crystal & system & method & remark & average O 1s XPS binding-energy shift (initial-state approximation, referenced to the same atoms without the defect) [eV] \\
\hline
amorphous InGaZnO4 of low density (5.24 g/cm³) & 12 O atoms (those within 4 Å of the defect) at interstitial H (charge -1; as H on metal; nearest metals In at 1.8 Å, In at 1.9 Å, Zn at 2.8 Å, Zn at 3.0 Å and Zn at 3.3 Å) & DFT (r2SCAN) & not checked against measurements; a learned potential made the glass; usually not the lowest form at this charge; includes a lasting rearrangement of the glass; without the cell's charged background, about 0.2 eV higher per unit of positive charge & -0.06 \\